Calculated properties

- the reaction CH3Cl* → CH3* + Cl* on W(110): harmonic transition-state theory on r2SCAN+rVV10//rev-vdW-DF2 (remark: the same calculation in rev-vdW-DF2 missed its lab check on barriers; a structure isn't fully relaxed) decadic logarithm of the forward rate coefficient in s⁻¹ at 200 °C 12.0, decadic logarithm of the forward rate coefficient in s⁻¹ at 300 °C 12.2, decadic logarithm of the forward rate coefficient in s⁻¹ at 400 °C 12.4, common logarithm of the rate constant of the back reaction in s⁻¹ per site, at 300 °C and unit coverages -11.2, common logarithm of the reaction probability per molecule striking the surface from the gas at 300 °C 0.0
- AlH(CH3)2F* + IrF5* -> Al(CH3)2F* + IrHF5* on Al/Ir-terminated IrAl (110): harmonic transition-state theory on optB88-vdW//rev-vdW-DF2 (remark: the same calculation in rev-vdW-DF2 missed its lab check on barriers; a bond is so stretched that an adsorbate may be little more than its pieces; only an estimate, as no saddle converged) log10 of the forward rate coefficient in s⁻¹ per surface site at 200 °C, for unit coverages of the reactants 3.4, log10 of the forward rate coefficient in s⁻¹ per surface site at 300 °C, for unit coverages of the reactants 5.1, log10 of the forward rate coefficient in s⁻¹ per surface site at 400 °C, for unit coverages of the reactants 6.3